DFT results

MgCa3O4 in Cmmm was studied in EV93, where its calculated smallest direct gap equals 4.335 eV.
Within PBEsol, cubic As2Ge in Pa-3 is found to have a density of states within about 0.4 eV of the Fermi level of 0.356 states/eV per atom.
Within HSE06, orthorhombic HfNbSi in Ima2 is found to have a lowest optical phonon at the zone centre (negative if imaginary) of 124.0 cm⁻¹.
tetragonal Cu5SbSn in P4/mmm was studied in WC, where its density of states within about 0.2 eV of the Fermi level equals 0.292 states/eV per atom.